DFT results

formula & space group & theory & result \\
\hline
Hf₄C₃N & #221 & PBEsol & intrinsic (phonon-limited) resistivity along the easy transport direction at room temperature 13.21 μΩ cm; electrical resistivity anisotropy ratio (max/min) 1.00; resistivity of a square wire of width 8 nm at room temperature 25.8 μΩ cm \\
ThCr2Si2-type SrCo₂Si₂ & #139 & PBEsol & intrinsic (phonon-limited) resistivity along the easy transport direction at room temperature 13.70 μΩ cm; electrical resistivity anisotropy ratio (max/min) 1.57; electron-phonon resistivity at 77 K in the Ziman approximation 2.59 μΩ cm; temperature coefficient of resistivity (TCR) due to electron-phonon scattering at room temperature 0.378 % per K; Drude scattering time τ at room temperature 19.7 fs; Drude plasma frequency ωp from PBEsol 3.71 eV \\
Li₂AuIn₂ & #141 & r2SCAN & intrinsic (phonon-limited) resistivity along the easy transport direction at room temperature 14.04 μΩ cm \\
SrNiAsH₂ & #187 & PBEsol & intrinsic (phonon-limited) resistivity along the easy transport direction at room temperature 19.53 μΩ cm; electrical resistivity anisotropy ratio (max/min) 1.10; electron-phonon resistivity at 77 K in the Ziman approximation 2.98 μΩ cm; temperature coefficient of resistivity (TCR) due to electron-phonon scattering at room temperature 0.41 % per K; Drude scattering time τ at room temperature 14.0 fs; Drude plasma frequency ωp from PBEsol 4.17 eV \\
PtTeSe & #156 & r2SCAN & intrinsic (phonon-limited) resistivity along the easy transport direction at room temperature 48.77 μΩ cm; electrical resistivity anisotropy ratio (max/min) 1.02; r2SCAN electron-phonon resistivity at 77 K in the Ziman approximation 9.03 μΩ cm; phonon-limited temperature coefficient of resistivity α (r2SCAN, 300 K) 0.35 % per K; Drude relaxation time at room temperature (r2SCAN) 15.4 fs; unscreened plasma frequency ωp from the r²SCAN functional 2.54 eV \\
Li₂BeSi & #194 & PBEsol & intrinsic (phonon-limited) resistivity along the easy transport direction at room temperature 14.45 μΩ cm; electrical resistivity anisotropy ratio (max/min) 3.99; electron-phonon resistivity at 77 K in the Ziman approximation 1.13 μΩ cm; temperature coefficient of resistivity (TCR) due to electron-phonon scattering at room temperature 0.48 % per K; Drude scattering time τ at room temperature 29.7 fs; Drude plasma frequency ωp from PBEsol 2.92 eV \\
RbKCu₄Si₂ & #187 & PBEsol & intrinsic (phonon-limited) resistivity along the easy transport direction at room temperature 12.70 μΩ cm; electrical resistivity anisotropy ratio (max/min) 190.42; electron-phonon resistivity at 77 K in the Ziman approximation 3.65 μΩ cm; temperature coefficient of resistivity (TCR) due to electron-phonon scattering at room temperature 0.35 % per K; Drude scattering time τ at room temperature 9.9 fs; Drude plasma frequency ωp from PBEsol 5.11 eV \\
PdAl2 & Fm-3m & PBEsol & intrinsic (phonon-limited) resistivity along the easy transport direction at room temperature 6.16 μΩ cm; electrical resistivity anisotropy ratio (max/min) 1.00; electron-phonon resistivity at 77 K in the Ziman approximation 0.88 μΩ cm; temperature coefficient of resistivity (TCR) due to electron-phonon scattering at room temperature 0.37 % per K; Drude scattering time τ at room temperature 11.3 fs; Drude plasma frequency ωp from PBEsol 8.37 eV \\